| Compound | System | Theory | Remark | Thermochemical threshold energy at 0 K [eV] |
|---|---|---|---|---|
| reaction TiF(OH)(g) + e⁻ → TiF⁻(g) + OH(g) | - | PBE0-D3(BJ)//ωB97X-D3(BJ) | not checked against measurements | 4.27 |
| gas-phase dissociative electron attachment e⁻ + GeMeI3 → GeI3 + CH3⁻ | - | r²SCAN-D4//ωB97X-D3(BJ) | not checked against measurements | 2.78 |
| gas-phase dissociative electron attachment e⁻ + Ru(allyl)I(CO)2 → Ru(allyl)(CO)2 + I⁻ | - | r²SCAN-D4//ωB97X-D3(BJ) | not checked against measurements | -0.75 |
| gas-phase dissociative electron attachment e⁻ + MoCl2(PMe3)2 → MoCl(PMe3)2 + Cl⁻ | - | r²SCAN-D4//ωB97X-D3(BJ) | not checked against measurements; a ground state's spin is unsure | 1.02 |
| gas-phase DEA reaction MnI2 + e⁻ → MnI⁻ + I | - | CCSD(T)//ωB97X-D3(BJ) | not checked against measurements | 1.60 |
| the gas-phase ion-pair formation e⁻ + MoHF → MoH⁺ + F⁻ + e⁻ | - | r²SCAN-D4//ωB97X-D3(BJ) | not checked against measurements | 9.68 |
| the gas-phase ion-pair formation e⁻ + RuI(CO) → RuI⁻ + CO⁺ + e⁻ | - | CCSD(T)//ωB97X-D3(BJ) | not checked against measurements; a ground state's spin is unsure | 14.19 |
| dissociation of an isolated SiHF2I molecule into SiHFI and F⁻ upon capture of a free electron | - | CCSD(T)//ωB97X-D3(BJ) | not checked against measurements | 3.37 |
| dissociation of an isolated FeF2 molecule into FeF and F⁻ upon capture of a free electron | - | ωB97M-V//ωB97X-D3(BJ) | not checked against measurements; a ground state's spin is unsure | 2.48 |
| the gas-phase dissociative electron attachment e⁻ + SiH(OEt)2 → SiH(OEt)⁻ + OEt | - | ωB97M-V//ωB97X-D3(BJ) | not checked against measurements; a structure keeps a stray imaginary mode | 2.84 |
| the gas-phase dissociative ionization e⁻ + SiMe(SH) → SiMe + SH⁺ + 2 e⁻ | - | CCSD(T)//ωB97X-D3(BJ) | not checked against measurements | 14.11 |
| the gas-phase dissociative ionization e⁻ + Re(O)Me → ReO⁺ + CH3 + 2 e⁻ | - | B2GP-PLYP-D3(BJ)//ωB97X-D3(BJ) | not checked against measurements; a ground state's spin is unsure | 12.13 |
| gas-phase dissociative ionization e⁻ + SeH(SMe) → SeH⁺ + SMe + 2 e⁻ | - | ωB97M-V//ωB97X-D3(BJ) | not checked against measurements | 12.07 |
| the gas-phase dissociative ionization e⁻ + SiH3(iPr-amd) → SiH2(iPr-amd)⁺ + H + 2 e⁻ | iPr-amd: N,N'-diisopropylacetamidinato | r²SCAN-D4//ωB97X-D3(BJ) | not checked against measurements | 7.88 |
| dissociative attachment (e + LuBr → Lu + Br⁻, gas phase) | - | ωB97M-V//ωB97X-D3(BJ) | not checked against measurements; includes a large, rough spin-orbit shift; an atom's spin-orbit lowering may be too small | 1.62 |
| the gas-phase dissociative electron attachment e⁻ + TiHF3 → TiF3 + H⁻ | - | CCSD(T)//ωB97X-D3(BJ) | not checked against measurements | 1.69 |
| gas-phase ion-pair formation e⁻ + In(allyl)3 → In(allyl)2⁺ + allyl⁻ + e⁻ | - | ωB97M-V//ωB97X-D3(BJ) | not checked against measurements | 7.40 |
| gas-phase ion-pair formation e⁻ + LaCl2(NHMe) → LaCl2⁻ + NHMe⁺ (rearranged) + e⁻ | - | ωB97M-V//ωB97X-D3(BJ) | not checked against measurements | 8.66 |
| gas-phase dissociative electron attachment e⁻ + 1-C6H12 → CH3CH2CHCH2CHCH2 + H⁻ | parent molecule: 1-hexene | B2GP-PLYP-D3(BJ)//ωB97X-D3(BJ) | not checked against measurements | 3.62 |
| the gas-phase dissociative ionization e⁻ + BMe2(AsH3) → BMe2⁺ + AsH3 + 2 e⁻ | - | CCSD(T)//ωB97X-D3(BJ) | not checked against measurements; the neutral has a lower form | 6.53 |
| the gas-phase dissociative electron attachment e⁻ + In(CH2Ph)Cl2 → In(CH2Ph)Cl + Cl⁻ | - | r²SCAN-D4//ωB97X-D3(BJ) | not checked against measurements | 0.09 |
| Cl-atom loss on electron ionization of gaseous SnCl3(OH) (products: SnCl2(OH)⁺ + Cl + 2 e⁻) | - | ωB97M-V//ωB97X-D3(BJ) | not checked against measurements | 12.09 |
| gas-phase dissociative ionization e⁻ + AlHEt → AlEt + H⁺ + 2 e⁻ | - | r²SCAN-D4//ωB97X-D3(BJ) | not checked against measurements | 15.85 |
| gas-phase ion-pair formation e⁻ + MoCl5(NMe3) → MoCl5⁻ + NMe3⁺ + e⁻ | - | ωB97M-V//ωB97X-D3(BJ) | not checked against measurements | 4.22 |
| electron ionization of gaseous AlCl2(OH2) with neutral loss of AlCl2 to leave H2O⁺ and 2 free electrons | - | PBE0-D3(BJ)//ωB97X-D3(BJ) | not checked against measurements | 13.22 |
| gas-phase DEA reaction InO(OH) + e⁻ → In(OH)⁻ + O | - | r²SCAN-D4//ωB97X-D3(BJ) | not checked against measurements | 2.33 |
| gas-phase ion-pair dissociation e⁻ + CFCl2Br → CCl2Br⁺ + F⁻ + e⁻ | - | B2GP-PLYP-D3(BJ)//ωB97X-D3(BJ) | not checked against measurements | 8.92 |
| gas-phase dissociative ionization e⁻ + Cu(acac)(NH3) → Cu(NH3) + acac⁺ (rearranged) + 2 e⁻ | acac: acetylacetonato | r²SCAN-D4//ωB97X-D3(BJ) | not checked against measurements | 12.49 |
| the gas-phase ion-pair formation e⁻ + BCl(OiPr) → B(OiPr)⁺ + Cl⁻ + e⁻ | - | r²SCAN-D4//ωB97X-D3(BJ) | not checked against measurements | 8.21 |
| gas-phase dissociative electron attachment e⁻ + InMe2(nPr) → InMe2 + nPr⁻ | - | CCSD(T)//ωB97X-D3(BJ) | not checked against measurements | 2.60 |
| gas-phase dissociative ionization e⁻ + SiH3(hfac) → SiH2(hfac) + H⁺ + 2 e⁻ | hfac: hexafluoroacetylacetonato | B2GP-PLYP-D3(BJ)//ωB97X-D3(BJ) | not checked against measurements | 15.28 |
| gas-phase ion-pair process e⁻ + Ti(NH2)4 → Ti(NH2)3⁺ + NH2⁻ + e⁻ | - | ωB97M-V//ωB97X-D3(BJ) | not checked against measurements | 9.34 |